Computed values

- Ga2Al2GeO8 (Cm), neutral O monovacancy (V_O) (site 4 of 8), 26-atom cell: DFT (PBEsol) average displacement of first-nearest-neighbor atoms away from the defect site -0.069 angstrom, greatest distance moved by any host atom 0.436 angstrom